Simulation summary

amorphous In-Ga-Zn-O (In:Ga:Zn = 1:1:2), O atom (bonded to 2 In and 2 Zn; 2.90 Å from the defect) at an O vacancy with one H 3.4 Å away (charge -1; as H on metal; the missing O was bonded to 1 Ga and 3 Zn; the metals nearest to the vacant site are Zn at 1.5 Å, Ga at 1.6 Å, Zn at 2.8 Å, Zn at 3.3 Å and Zn at 3.4 Å) by r2SCAN (remark: such values missed their lab check; a learned potential made the glass; metals trap two of the electrons, and in HSE06 such forms are almost never as stable as charge +1) => quadrupole coupling C_Q of ¹⁷O 2.02 MHz, field-gradient asymmetry η 0.62
Ga-Zn-O in the amorphous phase (Ga:Zn at. ratio 2:1), O atom (bonded to 3 Ga at 1.86 to 2.04 Å), quenched sample no. 7, free of defects by r2SCAN with semicore states (remark: such values missed their lab check; a learned potential made the glass) => quadrupole coupling C_Q of ¹⁷O 5.90 MHz
amorphous form of InGaZnO4, O atom (bonded to 2 In and 2 Ga; 2.80 Å from the defect) at an O vacancy with one H 4.1 Å away (charge -1; as H on metal; the missing O was bonded to 2 Ga and 1 Zn; the metals nearest to the vacant site are In at 2.0 Å, In at 2.1 Å, In at 2.4 Å, Ga at 2.8 Å and Ga at 3.5 Å) by LAK on r2SCAN geometries (remark: such values missed their lab check; a learned potential made the glass; it may ionize in a larger cell; metals trap two of the electrons, and in HSE06 such forms are almost never as stable as charge +1) => quadrupole coupling C_Q of ¹⁷O -2.01 MHz
In-Zn-O in the amorphous phase (In:Zn at. ratio 1:2), O atom (bonded to 3 Zn; to 1 In and 3 Zn without the defect; 3.13 Å from the defect) at interstitial H (charge -1; as H on metal; nearest metals Zn at 1.6 Å, Zn at 1.7 Å, Zn at 3.2 Å, Zn at 3.2 Å and Zn at 3.2 Å) by HSE06 on r2SCAN geometries (remark: such values missed their lab check; a learned potential made the glass; usually not the lowest form at this charge) => quadrupole coupling C_Q of ¹⁷O 4.00 MHz
amorphous In-Ga-Zn-O (In:Ga:Zn = 5:1:3), O atom (bonded to 3 In and 1 Zn; 3.36 Å from the defect) at an O vacancy holding one H (charge -1; as H on metal; the missing O was bonded to 4 In; nearest metals In at 1.7 Å, In at 1.8 Å, In at 2.2 Å, In at 2.4 Å and Zn at 3.2 Å) by LAK on r2SCAN geometries (remark: such values missed their lab check; a learned potential made the glass; it may ionize in a larger cell; metals trap two of the electrons, and in HSE06 such forms are almost never as stable as charge +1) => quadrupole coupling C_Q of ¹⁷O 1.25 MHz
Ga-Zn-O in the amorphous phase (Ga:Zn at. ratio 1:5), O atom (bonded to 1 Ga and 3 Zn; 3.99 Å from the defect) at an O vacancy (charge 0; the missing O was bonded to 1 Ga and 3 Zn; nearest metals Ga at 1.5 Å, Zn at 1.6 Å, Zn at 2.7 Å, Zn at 2.8 Å and Zn at 3.1 Å) by r2SCAN (remark: such values missed their lab check; a learned potential made the glass) => quadrupole coupling C_Q of ¹⁷O 2.64 MHz, field-gradient asymmetry η 0.45
amorphous form of Ga2O3, O atom (bonded to 3 Ga at 1.81 to 1.97 Å) (the higher in coupling of 2 such), quenched sample no. 7, free of defects by r2SCAN with semicore states (remark: such values missed their lab check; a learned potential made the glass) => quadrupole coupling C_Q of ¹⁷O 4.65 MHz
In-Ga-O in the amorphous phase (In:Ga at. ratio 2:1), O atom (bonded to 2 In and 1 Ga; 2.93 Å from the defect) at an O vacancy holding one H (charge -1; as H on metal; the missing O was bonded to 2 In and 1 Ga; nearest metals Ga at 1.5 Å, In at 2.0 Å, In at 2.6 Å, In at 3.2 Å and Ga at 3.2 Å) by r2SCAN (remark: such values missed their lab check; a learned potential made the glass; it may ionize in a larger cell; metals trap two of the electrons, and in HSE06 such forms are almost never as stable as charge +1) => quadrupole coupling C_Q of ¹⁷O 5.89 MHz, field-gradient asymmetry η 0.16